Calculated properties

According to DFT-PBEsol, RbScMnCl6 [#149] has a formation energy from the elements of -1.8 eV atom⁻¹.